Calculations on one Xe atom in amorphous porous organosilicate (SiCOH) with a 2:3 molar ratio of methyl groups to silicon (Si₂₇C₁₈O₄₅H₅₄ structural model) (most favorable site in one cell, center to nearest glass atom 2.48 Å before insertion, shortest contact after insertion 3.18 Å for Xe–H) with rev-vdW-DF2 on r2SCAN+rVV10 geometries (remark: not checked against measurements; the glass is a bond-switching model) yield an E(host + dissolved gas) − E(host) − E(free gas) of -0.26 eV. Calculations on the gas-phase reaction MoOF4 + HOSiH2OSiH2OH → Mo(OSiH2OSiH2OH)(OH)F4 (path: proton relay through the neighboring OH; second reactant: a molecular model of a pair of neighbouring silanols; surface modeled: silica) with r2SCAN-D4//ωB97X-D3(BJ) (remark: not checked against measurements; the direct proton transfer may be lower) yield a ΔH‡ (298 K, singlet path, vs. separated reactants) of 26.2 kJ/mol. With r2SCAN+rVV10//rev-vdW-DF2, we obtain for Ir–F bond scission in IrF* to give Ir* and F* on O-modified Ir(211) (11.0 O adatoms per nm²) (slab area 1.09 × 10⁻¹⁴ cm² per cell) (remark: this method puts whole depositions too far uphill; the layer rearranges into a higher form than its reference, and a lower one may exist; an adsorbed state may be short-lived; the search may have missed a lower arrangement of the layer) an energy change of the surface reaction, each species adsorbed on its own of 0.15 eV. With PBEsol ΔSCF on HSE06 geometries, we obtain for an O atom (bonded to 2 Si at 1.67 to 1.71 Å and 1 Zn at 2.21 Å; 0.5 Å into the amorphous SiO2 from the interface) in a stack of a-SiO₂/a-InGaZnO₄ stack (model 2) (remark: atoms' shifts narrowly missed their lab check; one small model of the interface; includes this model's interface dipole) an O 1s CLS vs. mean BE inside a-InGaZnO₄ of 2.08 eV, an O 1s binding-energy shift in the initial-state approximation, referenced to the mean line inside the amorphous InGaZnO₄ layer of 0.99 eV and a final-state (relaxation) component of the O 1s chemical shift referenced to the mean peak position inside the amorphous InGaZnO₄ of 1.09 eV. Calculations on the reaction HfCl4 → HfCl3* + Cl* at a full inhibitor layer of trimethoxy(propyl)silane (bound by Si(nPr)(OMe)3 → SiC5H13O2* + CH2O* + ½ H2; 2.0 per nm²) on bare W(110) (1.48 nm² cell) with r2SCAN+rVV10 (remark: not checked against measurements; a lower path may exist; the inhibitors move aside, over an unknown barrier; the top may be a constrained point on the way into the layer) yield an apparent activation energy relative to the separated reactants of -0.46 eV and an ETS(inhibited) − ETS(uninhibited), each at its best site of 2.56 eV. Calculations on the gas-phase reaction ZnHPh → ZnH + Ph with a collision-limit estimate on ωB97M-V//PBE0-D3(BJ) (remark: not checked against measurements) yield a log10 of an upper bound on the high-pressure rate constant in s⁻¹ at 200 °C of -20.4, a log10 of an upper bound on the high-pressure rate constant in s⁻¹ at 300 °C of -13.7 and a log10 of an upper bound on the high-pressure rate constant in s⁻¹ at 400 °C of -9.1. Calculations on a Ga atom (neighbours O at 1.82, 1.83, 1.91 and 1.99 Å; nearest metal Zn at 2.89 Å; 2.32 Å from the defect) at an O vacancy (charge +2; the missing O was bonded to 2 In, 1 Ga and 1 Zn; nearest metals In at 2.0 Å, Zn at 2.3 Å, Ga at 2.3 Å, In at 2.7 Å and In at 3.4 Å) in amorphous oxide with a metal composition of In:Ga:Zn = 4:2:3 with LAK ΔSCF on r2SCAN geometries (remark: not checked against measurements; a learned potential made the glass; the structure isn't a minimum in HSE06; without the cell's charged background, about 0.2 eV higher per unit of positive charge) yield a Ga 2p chemical shift in binding energy, referenced to the average of all Ga sites in the defect-free film of 0.50 eV. Calculations on silicon nitride Si-N hydrolysis (aqueous, H₂PO₄⁻-assisted, cluster model Si(NHSiH₃)₂(NH₂)-NH₂) (3 extra explicit H2O, [etchant] = 1 M, associative pathway) with ωB97M-V/C-PCM//B3LYP-D4 (remark: this method missed its lab check) yield a Gibbs energy ΔG at 25 °C of the third intermediate (an adduct) referenced to infinitely separated reactants of 17.4 kJ/mol, a free energy of the adduct INT4 relative to the isolated reactants at 25 °C of -14.8 kJ/mol, a Gibbs free energy of the fifth transition state (Si–O bond cleavage) relative to the separated reactants at 25 °C of 37.5 kJ/mol, a free energy of intermediate 5 (adduct) at 25 °C with respect to the separated reactants of 11.7 kJ/mol, a Gibbs free energy of TS6 (Si-N bond cleavage) relative to the separated reactants at 25 °C of 21.3 kJ/mol and a relative Gibbs energy of the post-reaction complex (25 °C, separated reactants as zero) of -39.5 kJ/mol. With rev-vdW-DF2, we obtain for SiBr₃Cl(ads) → SiBr₃(ads) + Cl(ads) on C54-TiSi₂(131) (Si/Ti termination, a < b < c) (remark: this method missed its lab check; it probably has a faster way to split; only an estimate, as no saddle converged; a reactant or product has no intact minimum) an ETS relative to the gas-phase reactant of -1.10 eV. With CCSD(T)//ωB97X-D3(BJ), we obtain for the O⁻ + IrBr⁺ ion-pair channel of gas-phase IrOBr under electron impact (remark: not checked against measurements; some of this molecule's thresholds have a large triples correction; spin-contaminated) a 0 K thermochemical threshold energy of 12.76 eV. With PBEsol on rescaled r2SCAN geometries (VASP), we obtain for B_Ge at the (111) CTB in cubic germanium (Ge) [Fd3̄m, no. 227] (q = -1, with respect to the same defect in the bulk) (remark: not checked against measurements) a site energy at 1.2 Å from the fault center (hexagonal stacking) of 0.066 eV, an E_site at d = 2.1 Å from the fault center (cubic layer) of 0.015 eV and an E_site at d = 4.5 Å from the fault center (cubic layer) of 0.003 eV. Calculations on the reaction O-H* + GaEt3 → O-GaEt2* + C2H6 (first ligand exchange) on hydroxylated monoclinic HfO₂(1̄11) with 2.3 terminal and 2.3 bridging OH/nm² (slab model with a 1.31 nm² lateral cell) with transition-state theory on rev-vdW-DF2//r2SCAN+rVV10 (remark: r2SCAN+rVV10 missed its lab check on barriers; a higher saddle may lie on the way; other bonds change too) yield a log10(k/s⁻¹) from the adsorbed state at 100 °C of 4.7, a log10(k/s⁻¹) from the adsorbed state at 200 °C of 6.4, a log10(k/s⁻¹) from the adsorbed state at 300 °C of 7.5 and a log10(k/s⁻¹) from the adsorbed state at 400 °C of 8.2. Calculations on cleavage of the TiH₂Cl–Cl bond in gas-phase TiH₂Cl₂ with ωB97M-V//ωB97X-D3(BJ) (remark: not checked against measurements) yield a BDE at 0 K of 4.21 eV. Calculations on Al_{La} in hexagonal lanthanum sesquioxide (charge -1, spin 1/2, about Cs symmetry, nucleus: La with 7 O at 2.32 to 2.73 Å, 3.86 Å from the atom with the most spin, mean of 2 alike) with r2SCAN on HSE06 geometries (remark: the cell is far too small for this state) yield an integrated spin magnetization in the atom's Voronoi volume of 0.007 electrons. With harmonic transition-state theory on RPBE//rev-vdW-DF2, we obtain for the elementary step HCl(ads) + O(ads) → OH(ads) + Cl(ads) on Cu(111) a 200 °C forward rate constant per site at unit coverages, log10(k/s⁻¹) of 10.9, a 300 °C forward rate constant per site at unit coverages, log10(k/s⁻¹) of 11.1, a 400 °C forward rate constant per site at unit coverages, log10(k/s⁻¹) of 11.3 and a log10 of the reverse rate constant in s⁻¹ at 300 °C, per site at unit coverages of 1.9. Calculations on an isolated pair of neutral Li and Sc atoms (lowest electronic state found, relative to the separate atoms) with scalar-relativistic CCSD(T) (remark: not checked against measurements) yield an interatomic potential at 0.07 Å of 8113.0 eV, an interatomic potential at 0.1 Å of 4819.7 eV, an interatomic potential at 0.125 Å of 3405.5 eV, an interatomic potential at 0.15 Å of 2535.6 eV, an interatomic potential at 0.2 Å of 1548.7 eV and an interatomic potential at 0.25 Å of 1011.1 eV. Calculations on the Hᵢ-Hᵢ associate in zinc blende ZnS (lowest-energy configuration for each charge state) with DD-r2SCAN (remark: the pair may not be bound; not checked against measurements) yield an Ω_rel for q = +2 with EF at the valence-band maximum of 28.3 Å3, a relaxation volume in charge state +2 with the Fermi level at the conduction band minimum of 48.1 Å3, a min. slope of formation energy vs. (001) biaxial tensile strain across orientational variants of the defect, q = +2, EF = VBM of -121 meV/%, an upper bound over defect orientations of the formation energy change per unit tensile biaxial strain in the (001) plane, charge +2, Fermi level at VBM of -104 meV/%, a strain sensitivity of the defect formation energy under [110] uniaxial tensile stress, signed minimum over orientations (q = +2, Fermi level at VBM) of -76 meV/% and a formation energy change per unit tensile strain under [110] uniaxial stress, highest value over orientations, q = +2, EF at the valence band maximum of -48 meV/%. Calculations on rutile-phase TiO₂ containing 2 Y in place of Ti and 1 vacant O site per 8 formula units (lowest arrangement found, (110) film clamped to the lattice of SnO2, space group Imm2, the ideal rutile cell's axes a ≤ b) with PBEsol (remark: not checked against measurements; for one orientation of the dopants; undoped rutile TiO2 comes out much too soft; includes local shifts around the defects) yield an average polar displacement of Ti along a of 0.082 Å, an avg. Ti polar shift ∥ b of 0.082 Å, a mean polar displacement Δ_Ti along c of 0.000 Å and an ionic polarization calculated from formal charges of 11.6 μC/cm2. With PBEsol, we obtain for NaCl-type MgO with 4 Be substituted for Mg per 16 formula units (epitaxial (111) film, in-plane biaxial strain of +1%, single quasirandom supercell with P1 symmetry, a ≤ b ≤ c in pseudocubic notation) (remark: the same calculation in PBEsol on the r2SCAN+rVV10 structure missed its lab check; for one orientation of the dopants) an ε∞ along a of 3.19, an optical dielectric constant along the b axis of 3.20 and a high-frequency relative permittivity parallel to the c axis of 3.19. With binary-encounter-Bethe (BEB) theory on Hartree-Fock orbitals with an ωB97M-V threshold, we obtain for gaseous BH2(NMe3) (name: dihydrido(trimethylamine)boron) (remark: not checked against measurements) a Maxwell-averaged electron ionisation rate coefficient ⟨σv⟩ at Te = 2 eV of 1.8e-15 m³/s, a Maxwell-averaged electron ionisation rate coefficient ⟨σv⟩ at Te = 3 eV of 6.8e-15 m³/s, a Maxwell-averaged electron ionisation rate coefficient ⟨σv⟩ at Te = 5 eV of 2.6e-14 m³/s and a Maxwell-averaged electron ionisation rate coefficient ⟨σv⟩ at Te = 10 eV of 1.1e-13 m³/s. Calculations on Ni(TMEDA)Cl₂ + SiH₂Cl₂ → NiH(TMEDA)Cl + SiHCl₃ (ligand exchange, gas phase) (tmeda: tetramethylethylenediamine) with transition-state theory with Eckart tunneling on r2SCAN-D4//ωB97X-D3(BJ) (remark: not checked against measurements) yield a log₁₀[k∞(100 °C)/(cm³ molec⁻¹ s⁻¹)] of -20.1, a log₁₀[k∞(200 °C)/(cm³ molec⁻¹ s⁻¹)] of -19.2, a log₁₀[k∞(300 °C)/(cm³ molec⁻¹ s⁻¹)] of -18.6 and a log₁₀[k∞(400 °C)/(cm³ molec⁻¹ s⁻¹)] of -18.2. Calculations on the reaction Si-O + NH3 → Si-NH2 + H-O of one molecule with one Si-O bond in organosilica glass (SiCOH) with equimolar CH3 and Si (model composition Si₂₂C₂₂O₃₃H₆₆) (for one 1.63 Å Si–O bond selected for low transition-state energy, attacked Si coordinated by 3 O and 1 C, leaving O by 2 Si, Si–O–Si angle 140°) with r2SCAN+rVV10 (remark: not checked against measurements; the glass is a bond-switching model; other bonds change too) yield a reactant complex energy with respect to the isolated molecule and the empty glass of 0.07 eV. With transition-state theory on r2SCAN+rVV10, we obtain for the reaction GeH4(g) → GeH3* + H* (dissociative adsorption) at two bonded surface atoms (bare Ge and bare Ge) on otherwise H-passivated Si(110) surface (slab model with a 1.25 nm² lateral cell) (remark: this method missed its lab check on barriers) a log10 of the gas-surface reaction rate in s⁻¹ per free site at a reactant gas pressure of 1 Torr and 400 °C of -0.5, a log10 of the gas-surface reaction rate in s⁻¹ per free site at a reactant gas pressure of 1 Torr and 600 °C of 0.4, a log10 of the gas-surface reaction rate in s⁻¹ per free site at a reactant gas pressure of 1 Torr and 800 °C of 1.0, a log10 of the gas-surface reaction rate in s⁻¹ per free site at a reactant gas pressure of 1 Torr and 1000 °C of 1.4, a log10(k/s⁻¹) from the adsorbed state at 400 °C of 6.7 and a log10(k/s⁻¹) from the adsorbed state at 600 °C of 8.0. Calculations on interstitial Si in TaSi2 [P6222] with RPBE + transition-state theory with r2SCAN vibrations (remark: the same calculation in r2SCAN missed its lab check on diffusion in compounds) yield a log10 Dd ∥ c (defect diffusivity in cm²/s, T = 300 °C) of -5.6.